Computed values

rhombohedral NaAsF6 by r²SCAN => calculated min. direct gap 6.58 eV
InLiS2 (P-4m2) by HSE06+D3 => formation enthalpy -1.10 eV/atom
LuTeO3F (P21/m) by r²SCAN => ρ_calc 6.08 g/cm3, decomposition energy ΔE_d (compound minus competing phases) 18 meV atom⁻¹, atomisation energy per atom 5.29 eV/atom
PaCs2Cl6 (Fm-3m) by r2SCAN+rVV10 => ρ_calc 4.01 g/cm3, decomposition energy ΔE_d (compound minus competing phases) 11 meV atom⁻¹, atomisation energy per atom 4.23 eV/atom
SnAu2Mg (P4/mmm) by r²SCAN => formation enthalpy -0.29 eV/atom
NbO2I (P21/m) by optB86b-vdW => magnetic moment 0.00 Bohr magnetons per atom
CsCON (R3c), no spin by r²SCAN => ρ_calc 3.67 g/cm3, atomisation energy per atom 5.08 eV/atom
Zr2HCl4 (Pm) by optB86b-vdW => magnetic moment 0.00 Bohr magnetons per atom
ThPo (P63/mmc) by r2SCAN+rVV10 => formation enthalpy -0.79 eV/atom
TaCaN2 (P63/mmc) by r²SCAN => energy width ΔE of the transparent range above the lowest plasmon resonance 0.00 eV, energy width of the hyperbolic regime 0.43 eV, chroma √(a*² + b*²) 17, L* 52, a* (+ red, − green) 10, colour coordinate b* -14
SnBaS2 (R-3m) by G0W0 with spin-orbit coupling => calculated band gap E_g 2.16 eV [experiment: SnBaS2 (monoclinic, P21/c): band gap 2.4 eV]
Pd2CuIn (P4/mmm) by GGA-PBEsol => smallest principal value of the phonon-limited resistivity tensor at 300 K 4.94 μΩ·cm, resistivity anisotropy ρ_max/ρ_min 1.71, Ziman resistivity ρ_e-ph at T = 77 K 1.30 μΩ·cm, phonon-limited temperature coefficient of resistivity α (300 K) 0.35 % per K, Drude relaxation time at 300 K 29.4 fs, Drude plasma frequency ω_p from PBEsol 4.94 eV